First-principles data

YPd2ZnGa2 in P-3m1
functional: DFT (r2SCAN)
remark: metallic, and in good metals electrons carry most of the heat
electronic thermal conductivity LσT at room temperature (Wiedemann–Franz): 29 W m⁻¹ K⁻¹
Pugh ratio (K/G): 3.94
P-wave velocity VP: 4.21 km/s
speed of sound (transverse waves): 1.84 km/s
average sound velocity: 2.07 km/s
Debye temperature TD: 237 K
minimum lattice thermal conductivity: 0.65 W m⁻¹ K⁻¹

scandium disilicide in I4₁/amd
functional: DFT (r2SCAN)
remark: metallic, and in good metals electrons carry most of the heat
electronic thermal conductivity LσT at room temperature (Wiedemann–Franz): 30 W m⁻¹ K⁻¹
Pugh ratio (K/G): 1.28
P-wave velocity VP: 7.57 km/s
speed of sound (transverse waves): 4.68 km/s
average sound velocity: 5.16 km/s
Debye temperature TD: 599 K
minimum lattice thermal conductivity: 1.4 W m⁻¹ K⁻¹

La₃Mg₂Ga in Cmmm
functional: DFT (r2SCAN)
remark: metallic, and in good metals electrons carry most of the heat
electronic thermal conductivity LσT at room temperature (Wiedemann–Franz): 4.6 W m⁻¹ K⁻¹
Pugh ratio (K/G): 1.78
P-wave velocity VP: 3.72 km/s
speed of sound (transverse waves): 2.10 km/s
average sound velocity: 2.34 km/s
Debye temperature TD: 225 K
minimum lattice thermal conductivity: 0.46 W m⁻¹ K⁻¹

YMgNi₂Ga₂ in P3̄m1
functional: DFT (r2SCAN)
remark: metallic, and in good metals electrons carry most of the heat
PBEsol Wiedemann-Franz electronic thermal conductivity κel at room temperature: 29 W m⁻¹ K⁻¹
Pugh ratio (K/G): 2.33
P-wave velocity VP: 5.06 km/s
speed of sound (transverse waves): 2.64 km/s
average sound velocity: 2.96 km/s
Debye temperature TD: 345 K
minimum lattice thermal conductivity: 0.88 W m⁻¹ K⁻¹